r²SCAN-D4//ωB97X-D3(BJ) predicts that the gas-phase dissociative electron attachment e⁻ + SiMe3(OtBu) → SiMe2(OtBu) + CH3⁻ (remark: not checked against measurements) has a 0 K thermochemical threshold energy of 3.75 eV. B2GP-PLYP-D3(BJ)//ωB97X-D3(BJ) predicts that the gas-phase dissociative electron attachment e⁻ + SiI(NMe2)2 → SiI(NMe2) + NMe2⁻ (remark: not checked against measurements) has a 0 K thermochemical threshold energy of 1.59 eV. PBE0-D3(BJ)//ωB97X-D3(BJ) gives the gas-phase dissociative ionization e⁻ + Zr(OtBu)4 → Zr(OtBu)3 + OtBu⁺ (rearranged) + 2 e⁻ (remark: not checked against measurements) a 0 K thermochemical threshold energy of 10.78 eV. r²SCAN-D4//ωB97X-D3(BJ) gives the gas-phase EI fragmentation AlCl(NH3) + e⁻ → [Al(NH3)]⁺ + Cl + 2e⁻ (remark: not checked against measurements) a 0 K thermochemical threshold energy of 10.22 eV. PBE0-D3(BJ)//ωB97X-D3(BJ) predicts that the gas-phase dissociative electron attachment e⁻ + ZnCl(dmp) → Zn(dmp)⁻ (rearranged) + Cl (dmp: 3-dimethylaminopropyl) (remark: not checked against measurements) has a 0 K thermochemical threshold energy of 4.38 eV. ωB97M-V//ωB97X-D3(BJ) predicts that the gas-phase dissociative electron attachment e⁻ + BCl(OEt) → BCl + OEt⁻ (remark: not checked against measurements) has a 0 K thermochemical threshold energy of 2.44 eV. CCSD(T)//ωB97X-D3(BJ) predicts that the gas-phase dissociative ionization e⁻ + Zn(NHtBu) → Zn⁺ + NHtBu + 2 e⁻ (remark: not checked against measurements) has a 0 K thermochemical threshold energy of 10.32 eV. CCSD(T)//ωB97X-D3(BJ) predicts that the gas-phase dissociative ionization e⁻ + BMe(AsH3) → BMe⁺ + AsH3 + 2 e⁻ (remark: not checked against measurements; a ground state's spin is unsure) has a 0 K thermochemical threshold energy of 8.87 eV. PBE0-D3(BJ)//ωB97X-D3(BJ) gives the gas-phase dissociative ionization e⁻ + SeHPh → SeH⁺ + Ph + 2 e⁻ (remark: not checked against measurements) a 0 K thermochemical threshold energy of 12.93 eV. r²SCAN-D4//ωB97X-D3(BJ) gives dissociative ionization of gaseous SnF(OH)2 into Sn(OH)2 + F⁺ + 2 e⁻ by electron impact (remark: not checked against measurements) a 0 K thermochemical threshold energy of 20.60 eV. B2GP-PLYP-D3(BJ)//ωB97X-D3(BJ) predicts that the gas-phase ion-pair formation e⁻ + SiF3(NHMe) → SiF3⁻ + NHMe⁺ (rearranged) + e⁻ (remark: not checked against measurements) has a 0 K thermochemical threshold energy of 8.41 eV. CCSD(T)//ωB97X-D3(BJ) predicts that the gas-phase ion-pair dissociation e⁻ + HfS2 → HfS⁺ + S⁻ + e⁻ (remark: not checked against measurements) has a 0 K thermochemical threshold energy of 10.01 eV. PBE0-D3(BJ)//ωB97X-D3(BJ) gives gas-phase dissociative attachment (e + Ru(CO)3(NH3) → NH3 + Ru(CO)3⁻) (remark: not checked against measurements) a 0 K thermochemical threshold energy of -0.36 eV. ωB97M-V//ωB97X-D3(BJ) predicts that the gas-phase dissociative ionization e⁻ + MoO2ClBr → MoOClBr⁺ + O + 2 e⁻ (remark: not checked against measurements) has a 0 K thermochemical threshold energy of 14.97 eV. B2GP-PLYP-D3(BJ)//ωB97X-D3(BJ) predicts that the reaction CH2ClI(g) + e⁻ → CHClI(g) + H⁻(g) (remark: not checked against measurements) has a 0 K thermochemical threshold energy of 3.49 eV. PBE0-D3(BJ)//ωB97X-D3(BJ) predicts that dissociative ionization of gaseous N2O into N2 + O⁺ + 2 e⁻ by electron impact (parent molecule: nitrous oxide) has a 0 K thermochemical threshold energy of 15.85 eV. ωB97M-V//ωB97X-D3(BJ) predicts that the gas-phase ion-pair formation e⁻ + IrI(CO)3 → IrI(CO)2⁻ + CO⁺ + e⁻ (remark: not checked against measurements) has a 0 K thermochemical threshold energy of 13.59 eV. B2GP-PLYP-D3(BJ)//ωB97X-D3(BJ) predicts that the gas-phase dissociative ionization e⁻ + Ru(EtCp)Me(CO)2 → RuMe(CO)2 + EtCp⁺ + 2 e⁻ (remark: not checked against measurements; a ground state's spin is unsure) has a 0 K thermochemical threshold energy of 12.47 eV. PBE0-D3(BJ)//ωB97X-D3(BJ) predicts that the gas-phase dissociative ionization e⁻ + AlH(NHMe) → AlH⁺ + NHMe + 2 e⁻ (remark: not checked against measurements) has a 0 K thermochemical threshold energy of 10.92 eV. PBE0-D3(BJ)//ωB97X-D3(BJ) predicts that the gas-phase dissociative ionization e⁻ + SnMe3(acac) → SnMe3⁺ + acac + 2 e⁻ (acac: acetylacetonato) (remark: not checked against measurements) has a 0 K thermochemical threshold energy of 9.44 eV. PBE0-D3(BJ)//ωB97X-D3(BJ) predicts that the gas-phase ion-pair formation e⁻ + CF3C≡CF → CF3⁺ + C2F⁻ + e⁻ (parent molecule: tetrafluoropropyne) (remark: not checked against measurements) has a 0 K thermochemical threshold energy of 11.32 eV. B2GP-PLYP-D3(BJ)//ωB97X-D3(BJ) gives the gas-phase dissociative ionization e⁻ + BMe(OEt) → BMe + OEt⁺ (rearranged) + 2 e⁻ (remark: not checked against measurements) a 0 K thermochemical threshold energy of 11.05 eV. CCSD(T)//ωB97X-D3(BJ) gives the gas-phase ion-pair formation e⁻ + VO(OMe) → VO⁺ + OCH3⁻ + e⁻ (remark: not checked against measurements; some of this molecule's thresholds have a large triples correction) a 0 K thermochemical threshold energy of 9.84 eV. ωB97M-V//ωB97X-D3(BJ) gives gas-phase dissociative attachment (e + RuBr2(CO)4 → CO + RuBr2(CO)3⁻) (remark: not checked against measurements) a 0 K thermochemical threshold energy of -1.58 eV.